Calculated properties

According to r²SCAN+rVV10, GdSb₈B₇F₆₄ (Pm, no. 6) has a density of 3.90 g/cm³, an energy above competing phases of 62 meV/atom and a cohesive energy of 4.28 eV/atom.

At the r²SCAN level, Sc₄Pt₃PdO₁₄ (R-3m, no. 166) shows a net moment of 0.00 μB per atom.

At the r²SCAN level, InGd₃S₆ (Pnnm, no. 58) shows a density of 5.91 g/cm³, an energy above competing phases of -7 meV/atom and a cohesive energy of 5.18 eV/atom.

At the r²SCAN+rVV10 level, IrAsSe (P2₁, no. 4) shows an energy of formation of -0.61 eV per atom.

At the HSE level, cubic double perovskite barium magnesium tungstate shows a calculated least direct gap of 4.39 eV.

At the r²SCAN+rVV10 level, Sb₇Te (P3m1, no. 156) shows a bulk modulus of 22 GPa.

At the RPA, on RPBE's structures level, the (101) face of IrNiMg (Imma, no. 74) shows an adsorption energy of H in the RPA of -0.38 eV.

At the r²SCAN level, TlNaRbCsF₆ (F-43m, no. 216) shows a shear modulus of 22 GPa and a Young's modulus of 56 GPa.

According to r²SCAN, the (110) face of AlRuFe₂Sc₂ (C2/m, no. 12) has a surface energy of 2.01 J/m².

According to HSE, Mo₃Li₄S₅ (P-1, no. 2) has a calculated band gap of 2.33 eV.

According to r²SCAN+rVV10, Al₂MgSe₄ (R-3m, no. 166) has a shear modulus of 20 GPa and a Young's modulus of 51 GPa.

According to r²SCAN, GaHf₅Ge₃ (P6₃/mcm, no. 193) has a shear modulus of 85 GPa and a Young's modulus of 211 GPa.

According to HSE, BeHgTe₂ (I-42d, no. 122) has a calculated least direct gap of 1.91 eV and a calculated band gap with spin-orbit coupling of 1.60 eV.

At the revTPSS level, Ir₃La (R-3m, no. 166) shows an energy of formation of -0.44 eV per atom.

According to r²SCAN, the (001) face of SnMn (Pnma, no. 62) has a surface energy of 0.74 J/m².

At the r²SCAN level, Cu₂IrLa₄Si₃HBr (P3m1, no. 156) shows a shear modulus of 37 GPa and a Young's modulus of 95 GPa.

According to a fit to the RPA's screening (on r²SCAN's bands), lead tetraborate (Pmn2₁, no. 31) has an inverse range of the screening of 1.48 Å⁻¹.

According to r²SCAN, Ta₂Hf₂Sr₃N₈ (C2/m, no. 12) has an energy of formation of -1.45 eV per atom.

According to the study of a defect (r²SCAN+rVV10, against HSE06's band edges), hydrogen in an interstitial position (Hᵢ) in InBeMgCuTe₄ (I-4, no. 82) has a defect's formation energy in mid-gap, under the growth that favours it of 1.64 eV.

According to r²SCAN, the (001) surface of FeCoP (Pnma) has a surface energy of 1.98 J/m².

According to r²SCAN, Zr6RuO (P-1) has a volume of 19.2 Å³ per atom.

According to r²SCAN+rVV10, BeCN₂ (Cmc2₁, no. 36) has a volume of 7.5 Å³ per atom.

According to r²SCAN, the (100) face of Pt₇CaBa₁₆O₂₄ (Amm2, no. 38) has a surface energy of 0.52 J/m².

At the r²SCAN level, Mn₇RbGe₂ (Cmcm, no. 63) shows a volume of 20.6 Å³ per atom.